Calculated properties

Formula	Space group	Case	Method	Electron work function [eV]
Au3Cu2	I4/mmm	(110) surface, 4.0 Å film	WC	5.05
Sc4NiCu2Ga (11-20)	R-3m, No. 166	6.8 Å thick film	r2SCAN	3.71